Within r2SCAN, Pd12CuIn3 (P4/mmm) is found to have an E_f of -0.36 eV atom⁻¹.

Within r2SCAN, Cu2PtGa (P4/mmm) is found to have an E_f of -0.34 eV atom⁻¹.